compound, symmetry, case, experiment, method, calculated largest energy gap near the Fermi level [eV], calculated HOMO-LUMO energy gap ΔEHL [eV]
Cs2F6V, Fm-3m, -, -, DFT-PBEsol, 3.846, 0.000
chalcopyrite cadmium tin diphosphide, -, "Si_Sn, on 1 of 8 sublattice sites", "undoped CdSnP2 (chalcopyrite, I-42d): band gap = 1.17 eV (298 K, direct)", DFT-HSE06, 1.364, 1.364
InN6Sc4Y, P-3m1, -, -, HISS, 1.847, 1.847
cotunnite-type CaH2, Pnma, -, -, DFT-PBEsol, 2.797, 2.797
BiCu2LaO2Te2, P4mm, "neutral Va_O, 32-atom supercell", -, HISS, 1.200, 1.200
ordered GeS0.25Te0.75, Cm, "Sb_Te (site 1 of 4), on 1 of 12 sublattice sites", -, DFT-r2SCAN, 0.314, 0.000
HfAt4, P-1, "Zr substituting for Hf, 1 in 6", -, rVV10, 1.311, 1.311
Br6GaRb, P1, "Cl_Br (site 1 of 6), doped with 8.33% chlorine", -, DFT-PBEsol, 2.259, 2.259